With r2SCAN+rVV10, we obtain for the band of the antisymmetric Si-O stretch of OH bonded to Si (one mode per cell) at the reacting site after the step Si-O-H* + HfCl4 → Si-O-HfCl3* + HCl (earlier: SiCl4 binds at O-H and loses Cl as HCl, then H2O replaces the grafted group's Cl with OH, releasing HCl (three times)) on α-cristobalite SiO2(101) slab bearing 4.9 single silanols (≡Si-OH) per square nanometer of surface (simulation cell of 1.6 nm²) (remark: such values missed their lab check in r2SCAN+rVV10; the product may have lower forms) a harmonic wavenumber of 981 cm^-1 and a harmonic wavenumber after deuteration (H → D) of 977 cm^-1.